| Formula | Symmetry | Case | Functional | Remark | Result |
|---|---|---|---|---|---|
| the reaction SiCH3* + H* → CH4* + Si* on Si-terminated C54-TiSi2(111) | - | - | harmonic transition-state theory on r2SCAN+rVV10//rev-vdW-DF2 | the same calculation in rev-vdW-DF2 missed its lab check on barriers; the surface itself rearranges | log10 of the backward rate constant in s⁻¹ (300 °C, per site at unit coverages) -6.8 |
| Ir/Ir(100), single adatom at a close-packed step | - | - | transition-state theory on RPBE with r2SCAN+rVV10's prefactor | the same calculation in r2SCAN+rVV10 missed its lab check on barriers | rate per path of hopping along the step's foot (25 °C) 7.4e-05 s⁻¹; rate per path of hopping along the step's foot (100 °C) 0.17 s⁻¹; rate per path of hopping along the step's foot (250 °C) 1100 s⁻¹; rate per path of hopping along the step's foot (400 °C) 150000 s⁻¹ |
| Si impurity at the Σ5 (310)[001] symmetric tilt grain boundary in face-centered cubic Al | - | 1 solute atom per 1.01 nm² | RPBE | the same calculation in r2SCAN missed its lab check | segregation energy from a substitutional site in bulk Al (negative if bound) (most stable site) -0.21 eV |
| H interstitial in amorphous In-Ga-Zn-O (In:Ga:Zn = 1:3:6) | - | in charge state +1, bonded as H–O(Zn)2(In) with O–Zn 2.03, 2.11 Å and O–In 2.28 Å, next O 1.73 Å from H | DFT-r2SCAN | a learned potential made the glass; this method's wavenumbers just missed their lab check | harmonic O-H stretch wavenumber 3026 cm-1; O-H bond length 1.002 Å; Bader charge of H 0.62 e |
| α-cristobalite SiO2(101) with 4.9 single silanols per nm² | - | cell's unreacted O-H bonds (4, held in place) around the step O-HfCl3* + NH3 → O-HfCl2(NH2)* + HCl (earlier: HfCl4 binds at O-H and loses Cl as HCl), 1.6 nm² cell | PBEsol Born charges | not checked against measurements; rough, from few k-points | summed infrared intensity of their stretches (before the step, field normal to the surface) 158 km/mol |
| polar dissociation of an isolated LaCl$_3$(PH$_3$) molecule to LaCl$_3$⁻ and PH$_3$⁺ by electron impact | - | - | ωB97M-V//ωB97X-D3(BJ) | not checked against measurements | thermochemical threshold energy at 0 K 9.12 eV |
| the gas-phase reaction AuMe3(PMe3) + HF → AuMe2F(PMe3) + CH4 | - | - | ωB97M(2)//PBE0-D3(BJ) | not checked against measurements; the barrier from the reactants' complex may be much higher | activation enthalpy at 298 K (one step, from separated reactants) 63.0 kJ/mol |
| bixbyite In2O3 | Ia-3 | F on O's site next to interstitial F, charge +1, spin 1/2, about C1 symmetry, nucleus: O with 4 In at 2.21 to 2.26 Å and 1 O at 2.46 Å, 2.46 Å from the atom with the most spin | DFT-HSE06 | - | isotropic ¹⁷O hyperfine coupling a -30.5 MHz; axial ¹⁷O hyperfine coupling b (A∥ = a + 2b) -61.0 MHz; quadrupole coupling eQVzz/h of ¹⁷O -7.26 MHz; field-gradient asymmetry η 0.24; net spin on the atom (in its Voronoi cell) 0.373 electrons; net s spin on the atom (in its PAW sphere) 0.007 electrons |